Computed values

L10 AuCu, +1% (001) biaxial strain
functional: EAM (force field)
lowest optical phonon at the zone centre (negative if imaginary): 144.6 cm⁻¹

YbPd2Pb2 (I4/mmm), under an applied pressure of 3 GPa
functional: PW91
remark: doubtful: the average over energy may be far from the value at the Fermi level itself, and can even change the other way
density of states within about 0.2 eV of the Fermi level: 1.072 states/eV per atom

Hf3Mo2WC3N3 (P31m), +2% (0001) biaxial strain
functional: MACE-MPA-0 (machine-learned potential)
energy relative to the unstrained cell: 12.80 meV/atom
mean in-plane stress, positive in tension: 8.788 GPa

WS2, freestanding sheet
functional: BLYP
electron affinity: 4.0 eV

In2Ga2Se3Te (P3m1), -3% (0001) biaxial strain
functional: PET-OMat-S+D3(BJ) (machine-learned potential)
energy relative to the unstrained cell: 13.03 meV/atom
mean in-plane stress, positive in tension: -2.555 GPa

Hf2ZrVTe8 (P-3m1)
functional: PBE+D3(BJ)
density: 7.721 g/cm³
mean distance to the nearest neighbour: 2.831 Å
lattice constant a: 3.826 Å
lattice constant c: 25.79 Å
mean distance from the Te site to its 3 nearest neighbours: 2.832 Å

SnGeSi2O8 (P3), +0.8% (0001) biaxial strain
functional: GGA-PBE
volume: 19 Å³/atom

Zr2WTiSe8, freestanding sheet
functional: GGA-PBE
work function: 5.0 eV

zinc blende GaAs, +2% (001) biaxial strain
functional: bond-order (force field)
lowest optical phonon at the zone centre (negative if imaginary): 296.8 cm⁻¹

ZrI4 (P-43m), -1% (001) biaxial strain
functional: LDA
theoretical smallest direct gap: 2.490 eV

TaNbN2 (P-6m2), -2.4% (0001) biaxial strain
functional: GGA-PBEsol
density of states within about 0.2 eV of the Fermi level: 0.066 states/eV per atom
energy relative to the unstrained cell: 33.13 meV/atom
mean in-plane stress, positive in tension: -21.12 GPa

GeBiSbTe4, freestanding sheet, +3% equibiaxial in-plane strain
functional: GGA-PBEsol
remark: doubtful
ionization energy: 4.8 eV

CsKAgAuCl6 (P42/mmc)
functional: PET-OMat-S (machine-learned potential)
energy of formation: -1.2 eV/atom

ScAl3N4 (P3m1)
functional: GGA-PBE
energy of formation: -1.4 eV/atom

SnSiSSe3, sheet, +2.4% biaxial strain in its plane
functional: r²SCAN+D3(BJ)
theoretical smallest direct gap: 0.975 eV

TaWMo2S8 (Pmm2), +1.2% uniaxial strain along [100]
functional: PBE+D3(BJ)
longest distance from S to its first shell of neighbours: 2.445 Å
mean transverse strain: -0.205 %